Within DFT-r2SCAN, Ga2Sb4N3As3 [Pmm2] (on the lattice of Ga2Al4N3As3) is found to have a mean distance to the nearest neighbour of 2.077 Å and a mean distance from the Sb site to its first shell of neighbours of 2.037 Å.
Within DFT-HSE06, AlInTeS5 [P1] (with the lattice vectors of InGaTeS5) is found to have a calculated band gap of 3.06 eV.
MgIr3 [Imm2] was studied in HISS+SOC, where its calculated band gap equals 0.00 eV.
TiWAl [Cmcm] was studied in DFT-PBEsol, where its resistivity at 300 K equals 34.1 μΩ cm.